{"formula": "missing O atom with 2 H atoms added, near the boundary of amorphous HfO2 on amorphous InGaZn4O7", "case": "at a depth of 0.9 Å in amorphous InGaZn4O7 from interface 2", "xc": "HSE06 hybrid DFT", "remark": "one site in one model; the passivant doesn't stay bonded at the defect; a nearby site is lower; a lower state of another sort isn't counted; includes a wider rearrangement of the stack; this method missed its lab check", "+4/+2 CTL referenced to the VBM of amorphous InGaZn4O7 [eV]": 1.29}
{"formula": "interstitial H near the interface of amorphous Al2O3 on amorphous InGaZn4O7", "case": "1.2 Å into the amorphous InGaZn4O7 from interface 1, bonded to 1 O at charge +1, bonded to 1 In at charge -1", "xc": "r2SCAN meta-GGA", "remark": "one site in one model; a metastable level in HSE06; the glass itself may hold the carrier; the same calculation in HSE06 missed its lab check", "0/-1 CTL referenced to the VBM of amorphous InGaZn4O7 [eV]": 0.88}